Computed values

crystal  case  method  remark  eigenvalue of A(²⁹Si) closest to zero [MHz]  intermediate-magnitude principal value of the ²⁹Si hyperfine tensor [MHz]  ²⁹Si principal hyperfine coupling constant of largest magnitude [MHz]
3C-SiC  aluminum-on-silicon substitution complexed with a boron-on-silicon substitution, 3C polytype, charge -1, spin 1/2, about Cs symmetry, nucleus: Si with 4 C at 1.88 to 1.90 Å, 1.89 Å from the atom with the most spin, mean of 2 alike  HSE  the isotropic part lacks core polarization  20.2  21.7  23.1